Co3Pd2Ni2 in R3m, -0.8% biaxial strain in the (0001) plane by GGA-PBE -> magnetic moment per atom 1.0 Bohr magnetons per atom
FeNiGe₂ in #26, biaxially strained by -1.5% in the (001) plane by PET-OMat-S (machine-learned potential) -> mean atomic volume 13 Å³ per atom
Hf₂Sn₂TeS₃Se₄, 2D sheet by HSE06@PBE -> IP 6.3 eV
EuScMn4P4 in P2/m, +1.6% uniaxial strain along [010] by GGA-PBEsol -> unit-cell edge length a 6.368 angstrom, lattice parameter b 3.796 angstrom, unit-cell parameter c 6.396 angstrom, D_calc 5.806 g/cc, average nearest-neighbor distance 2.334 angstrom, minimum first-shell coordination distance d_min of P 2.219 angstrom